Calculated properties

1. tetragonal LaC2 in I4/mmm, (110) surface: r²SCAN+rVV10 surface energy σ 0.83 J/m2
2. gallium antimonate(10-1) in P21/c: r²SCAN surface energy σ 1.30 J/m2
3. InSn in P4/mmm, (111) surface: r²SCAN+rVV10 (remark: perhaps lowered by a distortion) surface energy σ 0.51 J/m2
4. Bi2OI4(210) in P-1: r²SCAN+rVV10 surface energy σ 0.16 J/m2
5. Li4Cu2O in P4/nmm, (111) surface: r²SCAN (remark: perhaps lowered by a distortion) surface energy σ 0.57 J/m2
6. cadmium arsenide CdAs4 in P41212, (103) surface: r²SCAN+rVV10 surface energy σ 0.64 J/m2
7. PdVB5P6O26 in P2, (100) surface: r²SCAN (remark: may be polar) surface energy σ 0.98 J/m2
8. cesium telluride Cs2Te3 in Cmc21, (100) surface: r²SCAN+rVV10 surface energy σ 0.29 J/m2